compound, space group, theory, result
Ba2SrPbSe4 (barium strontium lead selenide), "P2/m, no. 10", r²SCAN+rVV10, ⟨q_Bader⟩(Ba) 1.42 e; ⟨q_Bader⟩(Sr) 1.51 e; ⟨q_Bader⟩(Pb) 0.97 e; ⟨q_Bader⟩(Se) -1.33 e
K3Y3PaS8 (potassium yttrium protactinium sulfide), "R-3m, no. 166", r²SCAN+rVV10, ⟨q_Bader⟩(K) 0.82 e; ⟨q_Bader⟩(Y) 2.04 e; ⟨q_Bader⟩(Pa) 2.23 e; ⟨q_Bader⟩(S) -1.35 e
Mg-Mn-Al compound Mg2MnAl3, "Cmcm, no. 63", r²SCAN, ⟨q_Bader⟩(Mg) 1.54 e; ⟨q_Bader⟩(Mn) -1.21 e; ⟨q_Bader⟩(Al) -0.63 e
C12H13ClN2O3, P21, r²SCAN+rVV10, ⟨q_Bader⟩(C) 0.19 e; ⟨q_Bader⟩(H) 0.04 e; ⟨q_Bader⟩(O) -0.67 e; ⟨q_Bader⟩(N) -0.30 e; ⟨q_Bader⟩(Cl) -0.09 e
Ni6Ge2As, "P-62m, no. 189", r²SCAN, ⟨q_Bader⟩(Ni) 0.03 e; ⟨q_Bader⟩(Ge) 0.05 e; ⟨q_Bader⟩(As) -0.29 e
Pd8Bi2Te (palladium bismuth telluride), "C2/m, no. 12", r²SCAN, ⟨q_Bader⟩(Pd) -0.19 e; ⟨q_Bader⟩(Bi) 0.58 e; ⟨q_Bader⟩(Te) 0.37 e
InBS2, R-3m, r²SCAN, ⟨q_Bader⟩(In) 0.67 e; ⟨q_Bader⟩(B) 1.63 e; ⟨q_Bader⟩(S) -1.15 e
NiSbF, Pmn21, r²SCAN, ⟨q_Bader⟩(Ni) 0.70 e; ⟨q_Bader⟩(Sb) 0.07 e; ⟨q_Bader⟩(F) -0.77 e
Fr2Pa2S5, Cmce, r²SCAN+rVV10, ⟨q_Bader⟩(Fr) 0.80 e; ⟨q_Bader⟩(Pa) 2.17 e; ⟨q_Bader⟩(S) -1.19 e
CsCuZrSe3 (cesium copper zirconium selenide), "Cmcm, no. 63", r²SCAN+rVV10, ⟨q_Bader⟩(Cs) 0.80 e; ⟨q_Bader⟩(Cu) 0.34 e; ⟨q_Bader⟩(Zr) 2.03 e; ⟨q_Bader⟩(Se) -1.06 e
LiTl3Mn2Cl9, P-3m1, r²SCAN+U, ⟨q_Bader⟩(Li) 0.92 e; ⟨q_Bader⟩(Tl) 0.81 e; ⟨q_Bader⟩(Mn) 1.54 e; ⟨q_Bader⟩(Cl) -0.71 e
Er-Au-In compound ErAu2In, "Fm-3m, no. 225", r²SCAN, ⟨q_Bader⟩(Er) 1.71 e; ⟨q_Bader⟩(Au) -1.08 e; ⟨q_Bader⟩(In) 0.45 e